Calculated properties

GaAl3Sb4 in Pmn21 / r²SCAN+rVV10 / volume 29 Å³ per atom
BiMgSbO6 in P42nm / r²SCAN+rVV10 / volume 12 Å³ per atom
PdAuRe<sub>2</sub>N<sub>4</sub> in P-6m2, hexagonal / r²SCAN / volume 11 Å³ per atom
Fe4SiSb in P4/mmm / r²SCAN / volume 19 Å³ per atom
HgTa<sub>2</sub>S<sub>4</sub> in R32, rhombohedral / r²SCAN+rVV10 / volume 21 Å³ per atom
Ac<sub>2</sub>B<sub>15</sub> in R-3m, rhombohedral / r²SCAN / volume 11 Å³ per atom
LiSc<sub>2</sub>Ti<sub>2</sub>N<sub>5</sub> in P4<sub>1</sub>, tetragonal / HSE / volume 10 Å³ per atom
Hf14Ge3N12 in P-6m2 / r²SCAN / volume 13 Å³ per atom
LuHf2Ta4N8 in Cmcm / r²SCAN / volume 12 Å³ per atom
LiSr2Zn2As3 in P63/mmc / r²SCAN+rVV10 / volume 23 Å³ per atom
CuHgTeI in Pmma, orthorhombic / HSE06+D3 / volume 30 Å³ per atom
CaPbTe<sub>2</sub> in R-3m, rhombohedral / r²SCAN+rVV10 / volume 33 Å³ per atom